* Ge4Na3Rh4 (space group I-43m): DFT-r2SCAN volume 19.2 Å³/atom